First-principles data

1. NbW3Se7Te (P3m1), I dopant on a Se site (site 4 of 7), site fraction 1/21: r2SCAN+D3(BJ) a 3.372 Å, c lattice constant 26.47 Å, average of the 3 shortest interatomic distances from the doping site 2.809 Å, relative change in volume per atom 1.457 %
2. TiAl7 (C2/m): DFT-PBEsol a 4.986 Å, unit cell dimension b 2.868 Å, c lattice constant 18.26 Å
3. PdSn4 (C2/m): DFT-PBEsol a 9.070 Å, unit cell dimension b 9.174 Å, c lattice constant 5.660 Å
4. Ca2Cu3O5 (Cmmm): DFT-r2SCAN a 3.860 Å, unit cell dimension b 19.12 Å, c lattice constant 3.198 Å, density 4.936 g cm⁻³, average nearest-neighbor distance ⟨dNN⟩ 2.021 Å, mean Cu–neighbor distance (4 nearest neighbors) 1.922 Å
5. MnSb4Se7 (C2/m): DFT-PBEsol (remark: not the ground state) a 13.09 Å, unit cell dimension b 3.980 Å, c lattice constant 12.07 Å
6. Ta2Nb2MoP5 (P-6m2): DFT-r2SCAN a 3.307 Å, c lattice constant 16.46 Å
7. Ga2S3, Co dopant on a Ga site (6-fold site) in a sheet, site fraction 1/16: DFT-r2SCAN a 3.615 Å, unit cell dimension b 5.928 Å, thickness excluding van der Waals radii 6.826 Å, average of the 6 shortest interatomic distances from the doping site 2.331 Å, per-atom area change ΔA/A0 -1.014 %
8. GeS2 (Pc): DFT-PBEsol a 6.796 Å, unit cell dimension b 22.56 Å, c lattice constant 6.797 Å, lattice angle β of the conventional cell 107.4 degrees